First-principles data

| formula | system | functional | remark | core-level In 3d binding-energy shift (relative to its element's mean in the defect-free film) [eV] |
|---|---|---|---|---|
| InGaZnO<sub>4</sub> in a low-density amorphous state at 5.53 g/cm³ | In atom (with a share of the trapped electrons; neighbours O at 2.13, 2.14 and 2.53 Å; nearest metal Ga at 2.77 Å; 3.12 Å from the defect) at interstitial H (charge -1; as a hydroxyl; nearest metals Ga at 2.4 Å, Zn at 2.5 Å, In at 3.1 Å, Ga at 3.4 Å and Zn at 3.6 Å) | r2SCAN ΔSCF | not checked against measurements; a learned potential made the glass; metals trap two of the electrons, and in HSE06 such forms are almost never as stable as charge +1; includes a lasting rearrangement of the glass; without the cell's charged background, about 0.2 eV higher per unit of positive charge | -0.14 |